Compound & Space group & System & Theory & Remark & Result \\
\hline
interstitial Cu in amorphous In$_2$O$_3$ & - & charge state q = +1, lowest-energy site per supercell, averaged over supercells & r2SCAN & a learned potential made the glass; charge or spin leaves the guest in some cells & electrons lost by Cu according to Bader charge analysis 0.98 e; total magnetic moment 0 μB \\
the gas-phase reaction Ti(OMe)4 → TiH(OMe)3 + HCHO & - & - & transition-state theory on r2SCAN-D4//PBE0-D3(BJ) & not checked against measurements; the saddle lies below the separated products & log10(k∞/s⁻¹) at 200 °C -12.6; log10(k∞/s⁻¹) at 300 °C -8.0; log10(k∞/s⁻¹) at 400 °C -4.7 \\
4H-SiC & P63mc & Al on Si's site next to interstitial O, 4H polytype, charge 0, spin 1/2, on the quasi-cubic site of Si, about Cs symmetry, nucleus: Al with 1 O at 1.86 Å and 4 C at 1.93 to 2.36 Å, part of the defect, 2.36 Å from the atom with the most spin & HSE06 & the isotropic part lacks core polarization & a$_{iso}$(²⁷Al) -10.5 MHz; b(²⁷Al) = (A$_∥$ − A$_{iso}$)/2 0.94 MHz \\
isolated neutral Sc–Lu atom pair & - & vs. E$_{cm}$, classical scattering on the repulsive part of V(r), lowest state found & scalar-relativistic MP2 & not checked against measurements; far from CCSD(T), as second order isn't enough & momentum-transfer cross section at 100 eV 4.05 Å²; momentum-transfer cross section at 300 eV 2.54 Å²; momentum-transfer cross section at 1000 eV 1.42 Å² \\
wz-Al$_{0.83}$Sc$_{0.17}$N with a cation-site La concentration of 8.33% & - & stress-free, one Al$_{36}$Sc$_8$La$_4$N$_{48}$ SQS, most favourable unconstrained ferroelectric reversal path identified in a cell of 48 f.u. & r2SCAN & not checked against measurements & transition-state energy for polarization switching, relative to the initial polar state 51.3 meV per formula unit \\
pristine TiN(100) & - & reaction [C4H3S]* + Ru(tmm)(CO)3 → [C4H3S]Ru(tmm)(CO)2* + CO (Ru(tmm)(CO)3 = tricarbonyl(trimethylenemethane)ruthenium) at a full inhibitor layer of thiophene (bound by thiophene → C4H3S* + ½ H2; 3.9 per nm²), less one molecule per cell,, 1.78 nm² periodic slab, gas held at 10 Pa & transition-state theory on optB88-vdW//r2SCAN+rVV10 & not checked against measurements; an unconfirmed saddle; other bonds change too; with estimated vibrations & base-10 logarithm of the reverse rate coefficient in s⁻¹ at 250 °C 5.0 \\
monoclinic hafnium oxide & - & F$_\text{O}$ center, most favourable atomic arrangement for each defect charge & HSE06 & not checked against measurements & relaxation volume in charge state +1 with the Fermi level at the valence band maximum 0.2 Å^3; relaxation volume of the defect with charge +1, electron chemical potential at the CBM 0.3 Å^3; strain derivative of the defect formation energy, dE_f/dε, for biaxial tension in the (001) plane, q = +1, E$_F$ at the VBM 15 meV/%; formation energy strain slope, uniaxial tension ∥ [100], q = +1, E$_F$ − E$_{VBM}$ = 0 28 meV/% \\
monoclinic Hf$_{0.5}$Zr$_{0.5}$O$_2$, space group P21/c, doped with calcium (3.12% of cation sites) and containing 1.56% compensating oxygen vacancies & - & cell and ions relaxed to zero stress, single Zr$_{16}$Hf$_{15}$CaO$_{63}$ SQS cell & PBEsol & not checked against measurements & shortest pseudocubic lattice parameter 5.127 Å; intermediate axis length of the pseudocubic unit cell 5.194 Å; longest pseudocubic lattice constant 5.299 Å \\
ordered Sc$_{0.125}$Al$_{0.875}$N & Cm & Ge$_\text{Al}$ center, ordered alloy, Wyckoff position 2a, coordinated by 4 N at an average distance of 1.91 Å & HSE06 & a further charge may be stable; this method missed its lab check & most positive stable charge state 1 e \\
Au (gold) & Fm-3m & substitutional Bi on the Au site at the (111) intrinsic stacking fault & r2SCAN (VASP) & this method missed its lab check & Δγ per 1% of sites (dilute random solution estimate) -4.7 mJ/m² \\
Mg$_5$Ga$_2$ (pentamagnesium digallide) & Ibam & crystal structure from r2SCAN, cell edges c, a, b in order of increasing length & r2SCAN+SOC + Boltzmann transport with a constant mean free path & not checked against measurements & transverse orbital magnetoresistance ratio averaged over three axes for field times mean free path of 100 T nm 3.9 %; transverse orbital magnetoresistance ratio averaged over three axes for field times mean free path of 1000 T nm 72 %; orbital Δρ$_∥$/ρ$_0$ averaged over three axes at Bℓ = 100 T·nm 2.0 %; orbital Δρ$_∥$/ρ$_0$ averaged over three axes at Bℓ = 1000 T·nm 26 % \\
gas-phase dissociative ionization e⁻ + GaF3(thf) → GaF2(thf) + F⁺ + 2 e⁻ & - & thf: tetrahydrofuran & PBE0-D3(BJ)//ωB97X-D3(BJ) & not checked against measurements & thermochemical onset at 0 K 22.86 eV \\